DFT results

With DFT-HSE06, we obtain for an antimony dopant on an indium site in thortveitite-type In₂O₇Si₂ (substitution level 1/10) a substitution energy E_sub of 2.0 eV.
With DFT-HSE06, we obtain for a silicon dopant on a carbon site (site 3 of 3) in tantalum niobium carbide TaNb₅C₆ (space group P-3m1) (substitution level 1/24) (remark: doubtful: it includes the strain energy of another functional's geometry) a substitution energy E_sub of 3.3 eV.
With DFT-PBEsol, we obtain for a titanium dopant on a niobium site (site 1 of 3) in C₂N₄Nb₅W (space group Imm2) (substitution level 1/10) a substitution energy E_sub of -0.3 eV.
Calculations on Hf substituting for Ti in Ti2MoCo (space group Fm-3m) (1 in 16) with MS0 (remark: doubtful: it includes the strain energy of another functional's geometry) yield a substitution energy E_sub of 0.2 eV.